ordered Sn1.5Ge1.5N4 in R3, neutral O in an interstitial position, 28-atom cell, from the pure elements | PBE+D3 (remark: doubtful: it includes the strain energy of another functional's geometry) | energy of formation: -0.3 eV
Al3 As2 P1 in P3m1, neutral O in an interstitial position, 36-atom cell, from the pure elements | DFT (LDA) | energy of formation: -2.6 eV
Ti-Nb-Al compound TiNbAl6 in C2/m, neutral Al vacancy (next to 8 Al, 1 Nb and 3 Ti), 24-atom cell, from the pure elements | DFT (r2SCAN) (remark: doubtful: it includes the strain energy of another functional's geometry) | energy of formation: 2.9 eV
TaNbO5 in Pmm2, neutral Cu interstitial, 28-atom cell, from the pure elements | DFT (PBE) | energy of formation: 1.8 eV
ordered In0.2Ga0.4Al0.4N in Cm, neutral antisite In on the Al sublattice (site 2 of 2), 30-atom cell, from the pure elements | PET-OMat-S (machine-learned potential) | energy of formation: 3.0 eV
ordered GaTe0.25Se0.5S0.25 in P3m1, neutral Ga vacancy (site 3 of 4), 32-atom cell, from the pure elements | PBE+D3(BJ) | energy of formation: 1.2 eV
Pt4Bi7Sb in R3, neutral Sb-on-Pt antisite (next to 6 Bi), 24-atom cell, from the pure elements | DFT (PBEsol) | energy of formation: 1.8 eV
iridium nickel silicide Ir2NiSi6 in C2/m, neutral Ni vacancy, 36-atom cell, from the pure elements | SevenNet-0 (machine-learned potential) | energy of formation: 1.7 eV